Computed values

* amorphous oxide with a metal composition of In:Ga:Zn = 2:2:1, O atom (neighbours Ga at 1.88 Å (which has 4 O), Zn at 1.96 Å (4 O), In at 2.06 Å (6 O)), quenched, defect-free, sample ID 4, 1 eV broadening applied, energy calibrant: measured ZnO peak: r²SCAN with a full core hole (remark: such values missed their lab check; a learned potential made the glass) onset of the O K-edge absorption (where the cross-section reaches 0.25 Mb) 531.52 eV, centroid of the O K-edge absorption (over 528 to 548 eV) 538.46 eV, peak energy of the O K-edge absorption (1st of 3 peaks) 534.6 eV, peak energy of the O K-edge absorption (2nd of 3 peaks) 536.6 eV, peak energy of the O K-edge absorption (3rd of 3 peaks) 545.8 eV
* amorphous InZnO_x (In/Zn = 1/1), O atom (neighbours Zn at 1.92 Å (which has 4 O), Zn at 2.02 Å (4 O), Zn at 2.07 Å (4 O), In at 2.16 Å (5 O)), quenched, defect-free, sample ID 1, 1 eV broadening applied, energy calibrant: measured ZnO peak: r²SCAN with half a core hole (remark: such values missed their lab check; a learned potential made the glass) onset of the O K-edge absorption (where the cross-section reaches 0.25 Mb) 531.93 eV, centroid of the O K-edge absorption (over 528 to 548 eV) 538.48 eV, peak energy of the O K-edge absorption (1st of 2 peaks) 535.2 eV, peak energy of the O K-edge absorption (2nd of 2 peaks) 539.4 eV
* amorphous InGaZnO4 of low density (4.75 g/cm³), O atom (neighbours Ga at 1.83 Å (which has 4 O), Zn at 2.00 Å (4 O), In at 2.08 Å (5 O)), defect-free, quenched sample 1, 1 eV broadening, energy scale calibrated to ZnO's measured peak: r²SCAN with half a core hole (remark: such values missed their lab check; a learned potential made the glass) onset of the O K-edge absorption (where the cross-section reaches 0.25 Mb) 531.14 eV, centroid of the O K-edge absorption (over 528 to 548 eV) 538.96 eV, peak energy of the O K-edge absorption (1st of 3 peaks) 535.9 eV, peak energy of the O K-edge absorption (2nd of 3 peaks) 540.5 eV, peak energy of the O K-edge absorption (3rd of 3 peaks) 546.2 eV
* amorphous oxide with a metal composition of In:Ga:Zn = 5:1:3, O atom (neighbours Ga at 1.90 Å (which has 5 O), In at 2.09 Å (6 O), In at 2.14 Å (6 O)), quenched, defect-free, sample ID 3, 1 eV broadening applied, energy calibrant: measured ZnO peak: LAK with a full core hole on r²SCAN geometries (remark: such values missed their lab check; a learned potential made the glass) onset of the O K-edge absorption (where the cross-section reaches 0.25 Mb) 531.88 eV, centroid of the O K-edge absorption (over 528 to 548 eV) 538.50 eV, peak energy of the O K-edge absorption (1st of 2 peaks) 534.9 eV, peak energy of the O K-edge absorption (2nd of 2 peaks) 540.0 eV
* amorphous oxide with a metal composition of In:Ga:Zn = 1:2:1, O atom (neighbours Ga at 1.90 Å (which has 4 O), Zn at 1.99 Å (4 O), In at 2.13 Å (6 O), In at 2.20 Å (6 O)), quenched, defect-free, sample ID 4, 1 eV broadening applied, energy calibrant: measured ZnO peak: r²SCAN with a full core hole (remark: such values missed their lab check; a learned potential made the glass) onset of the O K-edge absorption (where the cross-section reaches 0.25 Mb) 532.75 eV, centroid of the O K-edge absorption (over 528 to 548 eV) 538.59 eV, peak energy of the O K-edge absorption (1st of 2 peaks) 534.7 eV, peak energy of the O K-edge absorption (2nd of 2 peaks) 538.2 eV
* amorphous In-Zn oxide (In:Zn = 1:3), O atom (neighbours Zn at 1.99 Å (which has 3 O), Zn at 2.02 Å (4 O), In at 2.13 Å (6 O), In at 2.30 Å (6 O)), defect-free, quenched sample 4, 1 eV broadening, energy scale calibrated to ZnO's measured peak: LAK with a full core hole on r²SCAN geometries (remark: such values missed their lab check; a learned potential made the glass) onset of the O K-edge absorption (where the cross-section reaches 0.25 Mb) 531.99 eV, centroid of the O K-edge absorption (over 528 to 548 eV) 538.21 eV, peak energy of the O K-edge absorption (1st of 2 peaks) 534.3 eV, peak energy of the O K-edge absorption (2nd of 2 peaks) 539.1 eV
* amorphous InGaO_x (In/Ga = 3/1), O atom (neighbours Ga at 1.87 Å (which has 4 O), Ga at 2.05 Å (5 O), In at 2.10 Å (5 O)), quenched, defect-free, sample ID 2, 1 eV broadening applied, energy calibrant: measured ZnO peak: r²SCAN with half a core hole (remark: such values missed their lab check; a learned potential made the glass) onset of the O K-edge absorption (where the cross-section reaches 0.25 Mb) 532.19 eV, centroid of the O K-edge absorption (over 528 to 548 eV) 538.74 eV, peak energy of the O K-edge absorption (1st of 3 peaks) 535.1 eV, peak energy of the O K-edge absorption (2nd of 3 peaks) 538.6 eV, peak energy of the O K-edge absorption (3rd of 3 peaks) 543.7 eV
* amorphous oxide with a metal composition of In:Ga:Zn = 1:1:4, O atom (neighbours In at 2.05 Å (which has 4 O), In at 2.25 Å (6 O), In at 2.27 Å (6 O), Zn at 2.28 Å (4 O); 1.96 Å from the defect) at an O vacancy (charge +2; the missing O was bonded to 1 In and 3 Zn; nearest metals Zn at 1.9 Å, Zn at 2.1 Å, In at 2.2 Å, Zn at 2.5 Å and Zn at 3.6 Å), spectral broadening 1 eV, measured ZnO peak used as the energy calibration standard: r²SCAN with a full core hole (remark: such values missed their lab check; a learned potential made the glass) onset of the O K-edge absorption (where the cross-section reaches 0.25 Mb) 531.12 eV, centroid of the O K-edge absorption (over 528 to 548 eV) 537.81 eV, peak energy of the O K-edge absorption (1st of 2 peaks) 533.2 eV, peak energy of the O K-edge absorption (2nd of 2 peaks) 537.6 eV
* amorphous oxide with a metal composition of In:Ga:Zn = 1:1:2, O atom (neighbours Zn at 1.94 Å (which has 4 O), Zn at 2.10 Å (5 O), In at 2.18 Å (5 O), In at 2.30 Å (6 O)), quenched, defect-free, sample ID 3, 1 eV broadening applied, energy calibrant: measured ZnO peak: LAK with a full core hole on r²SCAN geometries (remark: such values missed their lab check; a learned potential made the glass) onset of the O K-edge absorption (where the cross-section reaches 0.25 Mb) 531.40 eV, centroid of the O K-edge absorption (over 528 to 548 eV) 537.97 eV, peak energy of the O K-edge absorption (1st of 2 peaks) 532.7 eV, peak energy of the O K-edge absorption (2nd of 2 peaks) 538.0 eV
* amorphous In-Ga oxide (In:Ga = 1:1), O atom (neighbours Ga at 1.83 Å (which has 4 O), In at 2.15 Å (6 O), In at 2.17 Å (6 O)), defect-free, quenched sample 3, 1 eV broadening, energy scale calibrated to ZnO's measured peak: LAK with a full core hole on r²SCAN geometries (remark: such values missed their lab check; a learned potential made the glass) onset of the O K-edge absorption (where the cross-section reaches 0.25 Mb) 531.89 eV, centroid of the O K-edge absorption (over 528 to 548 eV) 538.00 eV, peak energy of the O K-edge absorption (the only peak) 534.1 eV
* amorphous oxide with a metal composition of In:Ga:Zn = 5:1:6, O atom (neighbours Zn at 1.91 Å (which has 4 O), Zn at 1.98 Å (4 O), In at 2.10 Å (4 O); 1.74 Å from the defect) at an O vacancy (charge +2; the missing O was bonded to 2 In and 2 Zn; nearest metals In at 2.2 Å, Zn at 2.2 Å, Zn at 2.2 Å, In at 2.3 Å and Zn at 3.6 Å), spectral broadening 1 eV, measured ZnO peak used as the energy calibration standard: r²SCAN with half a core hole (remark: such values missed their lab check; a learned potential made the glass; includes a lasting rearrangement of the glass) onset of the O K-edge absorption (where the cross-section reaches 0.25 Mb) 531.06 eV, centroid of the O K-edge absorption (over 528 to 548 eV) 538.42 eV, peak energy of the O K-edge absorption (1st of 5 peaks) 534.1 eV, peak energy of the O K-edge absorption (2nd of 5 peaks) 536.2 eV, peak energy of the O K-edge absorption (3rd of 5 peaks) 539.5 eV, peak energy of the O K-edge absorption (4th of 5 peaks) 541.4 eV
* amorphous oxide with a metal composition of In:Ga:Zn = 2:1:1, O atom (neighbours Ga at 1.96 Å (which has 4 O), In at 2.12 Å (5 O), Zn at 2.13 Å (4 O), In at 2.16 Å (5 O)), quenched, defect-free, sample ID 2, 1 eV broadening applied, energy calibrant: measured ZnO peak: r²SCAN with half a core hole (remark: such values missed their lab check; a learned potential made the glass) onset of the O K-edge absorption (where the cross-section reaches 0.25 Mb) 531.88 eV, centroid of the O K-edge absorption (over 528 to 548 eV) 538.78 eV, peak energy of the O K-edge absorption (1st of 4 peaks) 533.9 eV, peak energy of the O K-edge absorption (2nd of 4 peaks) 537.1 eV, peak energy of the O K-edge absorption (3rd of 4 peaks) 538.7 eV, peak energy of the O K-edge absorption (4th of 4 peaks) 544.2 eV
* amorphous oxide with a metal composition of In:Ga:Zn = 1:3:2, random O atom, defect-free: r²SCAN with a full core hole (remark: such values missed their lab check; a learned potential made the glass) onset of the O K-edge absorption (where the cross-section reaches 0.25 Mb, with 1 eV broadening, calibrated to ZnO's measured peak, mean over 32 sites) 532.35 eV, onset of the O K-edge absorption (where the cross-section reaches 0.25 Mb, with 1 eV broadening, calibrated to ZnO's measured peak, lowest of 32 sites) 531.23 eV, onset of the O K-edge absorption (where the cross-section reaches 0.25 Mb, with 1 eV broadening, calibrated to ZnO's measured peak, highest of 32 sites) 533.34 eV, scatter (1σ) of the onset of the O K-edge absorption (over 32 sites) 0.53 eV, onset of the O K-edge absorption (where the cross-section reaches 0.25 Mb, with 1 eV broadening, calibrated to ZnO's measured peak, mean over the 8 sites where it's bonded to 2 Ga and 1 Zn) 532.57 eV, onset of the O K-edge absorption (where the cross-section reaches 0.25 Mb, with 1 eV broadening, calibrated to ZnO's measured peak, mean over the 6 sites where it's bonded to 3 Ga) 532.96 eV
* amorphous oxide with a metal composition of In:Ga:Zn = 3:1:1, O atom (of a hydroxyl; neighbours In at 2.24 Å (which has 5 O), In at 2.33 Å (6 O), In at 2.37 Å (6 O), Zn at 2.49 Å (5 O); H at 0.972 Å; 0.97 Å from the defect) at interstitial H (charge +1; as a hydroxyl; nearest metals Zn at 2.5 Å, In at 2.7 Å, Zn at 2.7 Å, In at 2.8 Å and Zn at 2.8 Å), spectral broadening 1 eV, measured ZnO peak used as the energy calibration standard: LAK with a full core hole on r²SCAN geometries (remark: such values missed their lab check; a learned potential made the glass) onset of the O K-edge absorption (where the cross-section reaches 0.25 Mb) 533.44 eV, centroid of the O K-edge absorption (over 528 to 548 eV) 539.08 eV, peak energy of the O K-edge absorption (1st of 2 peaks) 535.3 eV, peak energy of the O K-edge absorption (2nd of 2 peaks) 538.8 eV
* amorphous oxide with a metal composition of In:Ga:Zn = 4:2:3, O atom (of a hydroxyl; neighbours Zn at 2.02 Å (which has 5 O), Zn at 2.03 Å (4 O), In at 2.45 Å (6 O); H at 0.973 Å; 0.97 Å from the defect) at interstitial H (charge +1; as a hydroxyl; nearest metals Zn at 2.4 Å, In at 2.5 Å, Zn at 2.5 Å, In at 2.6 Å and In at 2.6 Å), spectral broadening 1 eV, measured ZnO peak used as the energy calibration standard: LAK with a full core hole on r²SCAN geometries (remark: such values missed their lab check; a learned potential made the glass) onset of the O K-edge absorption (where the cross-section reaches 0.25 Mb) 533.25 eV, centroid of the O K-edge absorption (over 528 to 548 eV) 539.21 eV, peak energy of the O K-edge absorption (1st of 3 peaks) 536.1 eV, peak energy of the O K-edge absorption (2nd of 3 peaks) 537.8 eV, peak energy of the O K-edge absorption (3rd of 3 peaks) 545.4 eV
* amorphous-phase In<sub>2</sub>O<sub>3</sub>, O atom (neighbours In at 2.17 Å (which has 5 O), In at 2.22 Å (5 O), In at 2.28 Å (4 O), In at 2.32 Å (6 O); 3.64 Å from the defect) at an O vacancy (charge 0; the missing O was bonded to 3 In; nearest metals In at 1.5 Å, In at 1.8 Å, In at 3.0 Å, In at 3.6 Å and In at 3.7 Å), spectral broadening 1 eV, measured ZnO peak used as the energy calibration standard: r²SCAN with half a core hole (remark: such values missed their lab check; a learned potential made the glass) onset of the O K-edge absorption (where the cross-section reaches 0.25 Mb) 531.21 eV, centroid of the O K-edge absorption (over 528 to 548 eV) 537.64 eV, peak energy of the O K-edge absorption (1st of 2 peaks) 533.5 eV, peak energy of the O K-edge absorption (2nd of 2 peaks) 538.1 eV